Calculated properties

CCSD(T)//ωB97X-D3(BJ) gives the gas-phase dissociation GaCl3(NHMe2) → GaCl2(NHMe2) + Cl (remark: not checked against measurements) a bond dissociation energy at 0 K of 4.59 eV.
B2GP-PLYP-D3(BJ)//ωB97X-D3(BJ) predicts that the gas-phase dissociation Fe(chd)(CO)3 → Fe(CO)3 + chd (chd: 1,3-cyclohexadiene) (remark: not checked against measurements; the double hybrid and the other functionals disagree; spin-contaminated) has a bond dissociation energy at 0 K of 3.83 eV.
CCSD(T)//ωB97X-D3(BJ) gives the gas-phase dissociation Ta(NtBu)(NH2) → Ta(NH2) + NtBu (remark: not checked against measurements; spin-contaminated) a bond dissociation energy at 0 K of 6.11 eV.
r2SCAN-D4//ωB97X-D3(BJ) gives the gas-phase dissociation Zr(NCO)(NMe2)3 → Zr(NMe2)3 + NCO (remark: not checked against measurements) a bond dissociation energy at 0 K of 5.30 eV.
PBE0-D3(BJ)//ωB97X-D3(BJ) gives the gas-phase dissociation GeMe3(dmp) → GeMe3 + dmp (dmp: 3-dimethylaminopropyl) (remark: not checked against measurements) a bond dissociation energy at 0 K of 3.20 eV.
B2GP-PLYP-D3(BJ)//ωB97X-D3(BJ) gives the gas-phase dissociation Cr(CO)5(CNMe) → Cr(CO)5 + CNMe (CNMe: methyl isocyanide) (remark: not checked against measurements) a bond dissociation energy at 0 K of 2.29 eV.
ωB97M-V//ωB97X-D3(BJ) gives the gas-phase dissociation Zr(NMe2)3(O2CH) → Zr(NMe2)3 + O2CH (remark: not checked against measurements) a bond dissociation energy at 0 K of 5.78 eV.
CCSD(T)//ωB97X-D3(BJ) predicts that the gas-phase dissociation CrOF4 → CrF4 + O (remark: not checked against measurements; some of this molecule's thresholds have a large triples correction) has a bond dissociation energy at 0 K of 2.18 eV.
ωB97M-V//ωB97X-D3(BJ) gives dissociation of bis(trimethylsilyl)amide from AlCl2(hmds) in the gas phase (hmds: bis(trimethylsilyl)amido) (remark: not checked against measurements) a bond dissociation energy at 0 K of 4.94 eV.
CCSD(T)//ωB97X-D3(BJ) gives the gas-phase dissociation CuCp(NH3) → CuCp + NH3 (remark: not checked against measurements) a bond dissociation energy at 0 K of 1.60 eV.
ωB97M-V//ωB97X-D3(BJ) gives the gas-phase dissociation RuH(iPr-amd)(CO)2 → RuH(iPr-amd)(CO) + CO (iPr-amd: N,N'-diisopropylacetamidinato) (remark: not checked against measurements; far from the other functionals) a bond dissociation energy at 0 K of 2.08 eV.
PBE0-D3(BJ)//ωB97X-D3(BJ) gives the gas-phase dissociation Zr(vinyl)(NMe2)3 → Zr(NMe2)3 + C2H3 (remark: not checked against measurements) a bond dissociation energy at 0 K of 3.45 eV.
B2GP-PLYP-D3(BJ)//ωB97X-D3(BJ) gives the gas-phase dissociation Co(vtms)(CO)2(NO) → Co(vtms)(CO)(NO) + CO (vtms: vinyltrimethylsilane) (remark: not checked against measurements) a bond dissociation energy at 0 K of 1.30 eV.
r2SCAN-D4//ωB97X-D3(BJ) gives homolysis of the SbCl2(thf)–Cl bond in gas-phase SbCl3(thf) (thf: tetrahydrofuran) (remark: not checked against measurements) a bond dissociation energy at 0 K of 3.45 eV.
PBE0-D3(BJ)//ωB97X-D3(BJ) predicts that the gas-phase dissociation Mg(NEtMe)2 → Mg(NEtMe) + NEtMe (remark: not checked against measurements) has a bond dissociation energy at 0 K of 2.78 eV.
ωB97M-V//ωB97X-D3(BJ) predicts that the gas-phase dissociation AsMe2(tBu) → AsMe(tBu) + CH3 (remark: not checked against measurements) has a bond dissociation energy at 0 K of 2.76 eV.